Compound & Space group & Theory & Remark & Net magnetic moment [μB per atom] \\
\hline
CuPt3CrS5 & P-1 & r²SCAN+rVV10 & - & 0.0 \\
Al$_2$O(P$_2$O$_7$) & No. 15 & r²SCAN & - & 0.0 \\
La5YGe4 & P312 & r²SCAN & the magnetic order is undecided & 0.2 \\
Mn2GaAl & I4/mmm & r²SCAN & - & 0.0 \\
Rb2SbCl6 & P4/mmm & HSEsol & - & 0.0 \\
MgTeO$_3$ & No. 148 & r²SCAN+rVV10 & - & 0.0 \\
HgSnTe4Tl2 & No. 121 & r²SCAN+rVV10 & - & 0.0 \\
MnPt$_2$AsF$_3$ & No. 74 & r²SCAN+rVV10 & - & 0.0 \\
CoGaGeO$_5$ & No. 10 & r²SCAN+U & - & 0.0 \\
Bi$_2$SnTe$_5$ & No. 12 & r²SCAN+rVV10 & - & 0.0 \\
Ba$_2$CrS$_4$ & No. 62 & r²SCAN & the magnetic order is undecided & 0.3 \\
YZn$_3$GaBi$_4$ & No. 14 & r²SCAN+rVV10 & - & 0.0 \\
Co$_2$Pt$_3$ & No. 164 & r²SCAN & - & 0.0 \\
Lu$_3$CuO$_6$ & No. 2 & r²SCAN+U & - & 0.0 \\
SrCrO$_2$ & No. 63 & r²SCAN & - & 0.0 \\
Ti$_5$Si & No. 155 & r²SCAN & - & 0.0 \\